Calculated properties

Au2 Ca1 Mn1 [Fm-3m]
functional: r2SCAN meta-GGA
remark: without LO-TO splitting
highest-frequency Γ mode without LO–TO splitting: 228 cm^-1

Ag1 V1 [P21/m]
functional: MACE-MPA-0 (machine-learned potential)
remark: doubtful; without LO-TO splitting
highest-frequency Γ mode without LO–TO splitting: 157 cm^-1

H8Co3P2O12 [P21/c]
functional: DFT (PBEsol)
remark: without LO-TO splitting
highest-frequency Γ mode without LO–TO splitting: 3158 cm^-1

Ge1 Hf3 N2 [P63/mmc]
functional: MACE-MPA-0 (machine-learned potential)
remark: without LO-TO splitting
highest-frequency Γ mode without LO–TO splitting: 428 cm^-1

Ca2 Se4 Si1 [Cmmm]
functional: DFT (PBEsol)
remark: without LO-TO splitting
highest-frequency Γ mode without LO–TO splitting: 362 cm^-1

Cu1 Rh1 Zr4 [Cmmm]
functional: PET-MAD-S 1.6 (machine-learned potential)
remark: without LO-TO splitting
highest-frequency Γ mode without LO–TO splitting: 222 cm^-1

In2Al3As4Sb [Imm2]
functional: PET-OMat-S (machine-learned potential)
remark: without LO-TO splitting
highest-frequency Γ mode without LO–TO splitting: 348 cm^-1

La2 O6 W1 [C2/m]
functional: PET-OMat-S (machine-learned potential)
remark: without LO-TO splitting
highest-frequency Γ mode without LO–TO splitting: 843 cm^-1